Calculated properties

When a cluster of 5 Ru atoms on adsorbate-free tetragonal W2N(001) isostructural with β-Mo2N (most stable cluster geometry obtained, surface reaction not included) is calculated with RPBE (remark: the same calculation in r2SCAN+rVV10 missed its lab check; a larger cell may hold a lower, longer shape; rests on an intact structure that is metastable against reacting with the surface; the surface is metastable, as it has a lower form), the per-atom dissociation energy of the supported cluster into isolated adatoms is 0.10 eV, the ΔE for detaching one adatom to infinite separation on the surface is 0.35 eV, the formation energy per metal atom (reference: bulk metal) is 0.77 eV, the mean adsorption energy per atom relative to free atoms (positive = exothermic) is 5.21 eV and the energy cost of dividing into two surface-bound clusters with 3 and 2 atoms is 1.46 eV.
When the gas-phase dissociative electron attachment e⁻ + GeHMeCl2 → GeMeCl2⁻ + H is calculated with PBE0-D3(BJ)//ωB97X-D3(BJ) (remark: not checked against measurements), the thermodynamic threshold energy at 0 K is 0.50 eV.
When Mo on Hf's site in HfO2 [Pca21] (in the growth that favours it most, with chemical potentials relative to the elements of 0 eV for Mo and -5.01 eV for Hf) is calculated with r²SCAN with HSE06 band edges (remark: not checked against measurements), the formation energy at the VBM for charge state -4 is 20.59 eV and the defect formation energy at mid-gap is 0.81 eV.
We ran PBEsol (partly with r²SCAN force constants) + T-matrix and Boltzmann transport on interstitial Al in diamond cubic Si [Fd-3m] (charge +1, no free-carrier scattering, 1e20 defects/cm³) (remark: the same calculation in r2SCAN missed its lab check on dopants that give free carriers; from a small supercell, whose images affect the defect strongly) and found that its ⟨τph-def⁻¹⟩ at 1 THz (IFC perturbation only) is 0.025 ns⁻¹, its ⟨τph-def⁻¹⟩ at 1.5 THz (IFC perturbation only) is 0.13 ns⁻¹, its ⟨τph-def⁻¹⟩ at 2 THz (IFC perturbation only) is 0.55 ns⁻¹, its ⟨τph-def⁻¹⟩ at 3 THz (IFC perturbation only) is 20 ns⁻¹, its ⟨τph-def⁻¹⟩ at 4 THz (IFC perturbation only) is 50 ns⁻¹ and its ⟨τph-def⁻¹⟩ at 6 THz (IFC perturbation only) is 53 ns⁻¹.
We ran RPBE on Cu on the Si site (Cu_{Si}) in ruthenium monosilicide [Pm-3m, No. 221] (remark: not checked against measurements) and found that its formation energy relative to the most stable Cu site in the extreme Ru-rich limit, where a native defect has zero formation energy is 0.00 eV, its formation energy relative to the most stable Cu site in the extreme Si-rich limit, where a native defect has zero formation energy is 1.01 eV and its formation energy above that of the most favorable Cu site, for chemical potentials at the middle of their allowed range is 0.00 eV.
When a freestanding 1.11-nm-thick (0001)-oriented thin film of molybdenum monophosphide [P-6m2, No. 187] (thickness 7 atomic layers, two Mo-terminated surfaces, plus an ordered top-side H adlayer, areal density 5.5 at./nm², T = 300 K, I ∥ [1-100]) is calculated with PBEsol on rescaled r²SCAN geometries (remark: not checked against measurements), the ballistic electrical conductance per unit transverse length is 9.15 G₀/nm, the ballistic conductance per unit area is 0.641 ×10¹⁵ S/m², the ballistic conductance per unit area normalised by its bulk value is 1.03, the conductivity ratio σ/σ_bulk assuming equal, constant relaxation times is 0.478 and the ballistic conductance normalised by that of the bare film for the same transport direction is 0.921.
When polar orthorhombic (Pca21) ZrO2 with Ba on 3.12% of the cation sites and compensating vacancies on 1.56% of the O sites (zero pressure, one Zr31BaO63 SQS) is calculated with r²SCAN+rVV10, the effective coordination number of barium is 7.0, the mean bond length around Ba is 2.600 angstrom, the effective coordination number of zirconium is 6.6, the mean bond length around Zr is 2.144 angstrom, the effective coordination number of oxygen is 3.3 and the mean bond length around O is 2.143 angstrom.
When N_O in a-InGaZnO4 (charge 0, with N bonded to Zn at 1.93 Å, Ga at 1.97 Å, In at 2.13 Å) is calculated with r2SCAN meta-GGA (remark: a learned potential made the glass), the Bader charge q_Bader of that N is -1.11 e.
We ran r²SCAN ΔSCF on HSE06 geometries on an Al atom (bonded to 5 O at 1.80 to 1.91 Å; 5.5 Å into the amorphous Al2O3 from the interface) in a stack of Al2O3-covered, indium-terminated InP(001) (remark: atoms' shifts narrowly missed their lab check; one small model of the interface; the frozen core made Al's shifts 12% off in test molecules) and found that its Al 2p core-level shift with respect to the mean binding energy in the a-Al2O3 interior is 0.01 eV.
We ran rev-vdW-DF2//r²SCAN+rVV10 on the etch step CCl4(g) → CCl3 (on 2 Ti) + Cl (on 1 Ti), where the CCl3 is held only through its Cl, with no bond from its C to the surface (CCl4 breaking its C-Cl bond) on clean (100) surface of TiN (1.16 nm² surface cell) (remark: not checked against measurements; a far lower form of the product probably exists) and found that its reaction energy referenced to the separated reactants is -2.40 eV.
When a random atom in a-In–Ga–Zn–O with cation ratio In:Ga:Zn = 3:1:2 (no defects introduced) is calculated with LAK ΔSCF on r²SCAN geometries (remark: not checked against measurements; a learned potential made the glass), the In 3d core-level shift (CLS) averaged over 14 sites and referenced to the mean In binding energy in the defect-free film is -0.01 eV, the In 3d core-level binding energy shift relative to the In average in the defect-free film (minimum over 14 sites) is -0.32 eV, the In 3d chemical shift with respect to the average In 3d binding energy in the defect-free film, highest of 14 sites is 0.31 eV, the 1-standard-deviation spread of the In 3d XPS chemical shift over 14 sites is 0.22 eV, the In 3d XPS binding-energy shift from the element's average in the defect-free film (mean over the 10 sites 5-fold coordinated by O) is 0.03 eV and the In 3d XPS binding-energy shift from the element's average in the defect-free film (mean over the 4 sites 6-fold coordinated by O) is -0.11 eV.
When the gas-phase ion-pair formation e⁻ + CoF2(NH2) → CoF(NH2)⁺ + F⁻ + e⁻ is calculated with ωB97M-V//ωB97X-D3(BJ) (remark: not checked against measurements; a ground state's spin is unsure), the thermodynamic threshold energy at 0 K is 9.25 eV.
We ran ωB97X-D3(BJ) on gaseous MoO(NMe2)2⁻ (doublet, anion of: bis(dimethylamido)oxomolybdenum) and found that its ZPVE is 4.475 eV.
We ran a collision-limit estimate on CCSD(T)//PBE0-D3(BJ) on the gas-phase reaction Rh(iPr-amd)(CO)2 → Rh(CO)2 + iPr-amd (iPr-amd: N,N'-diisopropylacetamidinato) (remark: not checked against measurements) and found that its maximum possible log10 k∞ at 200 °C, k∞ in s⁻¹ is -24.5, its maximum possible log10 k∞ at 300 °C, k∞ in s⁻¹ is -16.5 and its maximum possible log10 k∞ at 400 °C, k∞ in s⁻¹ is -10.9.
We ran r²SCAN-D4/SMD//B3LYP-D4 on HO2⁻-mediated Si–H bond oxidation of the SiGe model cluster Si(GeH3)F2–H in aqueous solution (stepwise oxidative pathway, 1 M etchant, 3 added explicit waters) (remark: this method missed its lab check; the change with temperature is unreliable) and found that its common logarithm of the transition-state theory (TST) rate per bond per second in 1 molar etchant at 80 °C is 7.5.
When the gas-phase dissociative ionization e⁻ + SiMe3(NMe2) → SiMe2(NMe2)⁺ + CH3 + 2 e⁻ is calculated with CCSD(T)//ωB97X-D3(BJ) (remark: not checked against measurements), the thermodynamic threshold energy at 0 K is 9.29 eV.